Within r2SCAN+rVV10//rev-vdW-DF2, the reaction CH2N* → CH2* + N* on Al-terminated NiAl(100) (remark: not checked against measurements) is found to have a reaction energy at infinite separation of the adsorbed species of -1.20 eV.